Computed values

| Compound | Symmetry | System | Method | Remark | Work function [eV] | measured |
|---|---|---|---|---|---|---|
| tetragonal Cu4Ag5 | I4/mmm | (101)-oriented surface, 11.3 Å film | GGA-PBEsol | - | 4.38 | - |
| CoNi4Cu5 | C2/m | (100) surface, 18.6 Å film | WC | - | 4.24 | - |
| rhombohedral InPt2Ba | R-3m | (11-20)-oriented surface, 6.9 Å film | r²SCAN | doubtful | 3.60 | - |
| tetragonal NiPt2Y3 | P4/mmm | (110)-oriented surface, 12.1 Å film | GGA-PBEsol | - | 3.31 | - |
| orthorhombic chromium diarsenide | Cmc21 | (010)-oriented surface, 5.7 Å film | r²SCAN | doubtful: the cells may be in different spin or electronic states, so their differences needn't come from the stated change | 5.07 | - |
| SrCuRhSb2 | P4/nmm | (100) surface, 9.1 Å film | r²SCAN | - | 4.00 | - |
| hexagonal CoCsF3 | P63/mmc | (11-20)-oriented surface, 12.5 Å film | GGA-PBEsol | - | 4.11 | - |
| Ca4Sb2N | - | film with its surfaces parallel to the (100) planes, about 10 Å thick (on the ordered crystal's own axes) | HSE | doubtful: this k-mesh is coarse for a metal | 4.17 | - |
| rhombohedral V2Ti2CN3 | R-3m | (11-20)-oriented surface, 7.4 Å film | DFT-LDA | - | 4.00 | - |
| tetragonal GaTi3N | P4/mbm | (100)-oriented surface, 11.3 Å film | SG4 | - | 2.57 | - |
| theta-tantalum nitride | - | (11-20)-oriented surface, 8.8 Å film | optB88-vdW | - | 4.73 | TaN (phase not stated): work function = 4.3 eV (film, approximate, gate metal) |
| Ta5Se2 | - | neutral V_Se defect in a sheet, 28-atom cell | AM05 | doubtful | 3.78 | - |
| tetragonal MnTiSb | P4/nmm | (001)-oriented surface, 18.1 Å film | GAM | - | 3.44 | - |
| InAgLaSr | - | film with its surfaces parallel to the (110) planes, about 8 Å thick | optB86b-vdW | - | 3.33 | - |
| AlRh2Ta | - | film with its surfaces parallel to the (110) planes, about 10 Å thick | r²SCAN | - | 4.67 | - |
| TiNb2Ge2 | P4/mbm | (100) surface, 6.7 Å film | r²SCAN | - | 4.04 | - |
| monoclinic TiNb2C3 | C2/m | (010)-oriented surface, 4.7 Å film | WC | - | 3.98 | - |
| tetragonal Pt8Mg | I4/mmm | (110)-oriented surface, 17.6 Å film | HSE | - | 5.54 | - |
| orthorhombic Al2Mn | Fddd | (010)-oriented surface, 9.8 Å film | DFT-LDA | - | 4.93 | - |
| monoclinic VAgBaTe3 | P21/m | (100)-oriented surface, 7.8 Å film | WC | - | 4.41 | - |
| tetragonal WNb4Si3 | I4/mcm | (100)-oriented surface, 9.9 Å film | r²SCAN | - | 4.25 | - |
| monoclinic Cu4Ag | C2/m | (001)-oriented surface, 4.1 Å film | r²SCAN+D3(BJ)-ATM | - | 4.30 | - |
| aluminum diboride | - | film with its surfaces parallel to the (11-20) planes, about 8 Å thick | GGA-PBEsol | - | 4.93 | - |
| tetragonal Ir3Ge | I4/mcm | (101)-oriented surface, 8.8 Å film | TM | - | 5.00 | - |
| Mn2Fe5Al | I4/mmm | (100) surface, 3.9 Å film | r²SCAN | doubtful | 4.48 | - |
| MgYNi2Ga2 | P-3m1 | (10-10) surface, 7.2 Å film | GGA-PBEsol | - | 4.03 | - |
| orthorhombic CoMo2B2 | Immm | (100)-oriented surface, 7.9 Å film | r²SCAN | doubtful: the cells may differ in a second way, such as a distortion that only some of them made, so their differences needn't come from the stated change | 4.56 | - |
| B2 ScZn | Pm-3m | (110) surface, 14.0 Å film | r²SCAN+rVV10 | - | 4.00 | - |
| hexagonal PtLaAs | P-6m2 | (11-20)-oriented surface, 6.5 Å film | N12 | - | 3.27 | - |
| SnW2TaS8 | - | neutral V_S defect (next to 2 Sn and 1 W) in a sheet, 36-atom cell | DFT-LDA | doubtful | 5.68 | - |
| orthorhombic Ni2CoB | Cmcm | (110)-oriented surface, 7.8 Å film | HSE | doubtful | 4.59 | - |
| tetragonal Ga2Pt4Sr | P42/mnm | (001)-oriented surface, 4.0 Å film | GGA-PBEsol | - | 4.03 | - |